formula	theory	remark	result
Ti$_{3}$Cu$_{4}$/AlGaAs$_{2}$(110)	r2SCAN with HSE06 band edges	this method failed its lab check	E$_{c}$ − E$_{F}$ at the interface 0.78 eV; E$_{F}$ − E$_{v}$ at the interface 0.96 eV
HfN on Si(111)	r2SCAN with HSE06 band edges	this method failed its lab check	E$_{c}$ − E$_{F}$ at the interface 0.86 eV; E$_{F}$ − E$_{v}$ at the interface 0.26 eV
Pm$\bar{3}$m YPd$_{3}$(100)/P6$_{3}$/mmc YSF(10$\bar{1}$0) interface	r2SCAN+rVV10 with HSE06 band edges	this method failed a lab check: a barrier's change between two metals on one substrate	E$_{c}$ − E$_{F}$ at the interface 1.20 eV; E$_{F}$ − E$_{v}$ at the interface 2.33 eV
VRh/SiGe(100)	r2SCAN with HSE06 band edges	this method failed its lab check	E$_{c}$ − E$_{F}$ at the interface 0.69 eV; E$_{F}$ − E$_{v}$ at the interface 0.35 eV
TiN/GaSb(110)	r2SCAN with HSE06 band edges	this method failed a lab check: a barrier's change between two contacts on one III–V crystal; this method failed a lab check: a barrier's change between two nitrides or other such compounds on Si or Ge	E$_{c}$ − E$_{F}$ at the interface 0.51 eV; E$_{F}$ − E$_{v}$ at the interface 0.03 eV
monolayer PdSe2 on Ta(110)	r2SCAN+rVV10 with HSE06 band edges	the sheet didn't stay whole; this method failed a lab check: a barrier's change between two contacts, against spectra	E$_{c}$ − E$_{F}$ at the interface 1.051 eV; E$_{F}$ − E$_{v}$ at the interface 1.194 eV
VIr/Ge(100)	r2SCAN with HSE06 band edges	this method failed its lab check	E$_{c}$ − E$_{F}$ at the interface 0.39 eV; E$_{F}$ − E$_{v}$ at the interface 0.27 eV
Pm$\bar{3}$m PrB$_{6}$(111)/Fd$\bar{3}$m Si(111) interface	r2SCAN+rVV10 with HSE06 band edges	this method failed a lab check: a barrier's change between two metals on one substrate; 4f levels left out	E$_{c}$ − E$_{F}$ at the interface 0.49 eV; E$_{F}$ − E$_{v}$ at the interface 0.63 eV
Nb$_{3}$Rh/Si(111)	r2SCAN with HSE06 band edges	this method failed its lab check	E$_{c}$ − E$_{F}$ at the interface 0.44 eV; E$_{F}$ − E$_{v}$ at the interface 0.68 eV
Pd on InGaP2(001)	r2SCAN with HSE06 band edges	this method failed a lab check: a barrier's change between two contacts on one III–V crystal; this method failed a lab check: a barrier's change between two nitrides or other such compounds on Si or Ge	E$_{c}$ − E$_{F}$ at the interface 0.90 eV; E$_{F}$ − E$_{v}$ at the interface 0.84 eV
R32 Ni$_{3}$Se$_{2}$(01$\bar{1}$2)/R$\bar{3}$c GaF$_{3}$(10$\bar{1}$4) interface	r2SCAN+rVV10 with HSE06 band edges	this method failed a lab check: a barrier's change between two metals on one substrate	E$_{c}$ − E$_{F}$ at the interface 1.41 eV; E$_{F}$ − E$_{v}$ at the interface 6.35 eV
CoAl(110)/layered boron nitride-type BN(0001)	r2SCAN+rVV10 with HSE06 band edges	-	E$_{c}$ − E$_{F}$ at the interface 3.74 eV